monoclinic HfO₂ (P2₁/c), point defect Bi(Hf) by DD-RSH-CAM (remark: this method missed its lab check) => maximum stable charge state, q_max 1 e, lowest stable defect charge state -1 e
hydrogenated a-SiCN containing 39 atom % H (Si₃₆N₂₂C₂₈H₅₄ supercell), one CO2 molecule, solute at rest in its lowest-energy site in one amorphous cell, centred 1.87 Å from the nearest atom of the solute-free host, minimum solute–host separation r(O–H) = 2.57 Å by r²SCAN+rVV10 (remark: the glass is a bond-switching model; for the intact gas, which may also react with the glass) => harmonic wavenumber ν̃ of the 7th highest guest mode in a rigid glass matrix 80 cm^-1, harmonic wavenumber ν̃ of the 8th highest guest mode in a rigid glass matrix 50 cm^-1, harmonic wavenumber ν̃ of the 9th highest guest mode in a rigid glass matrix 40 cm^-1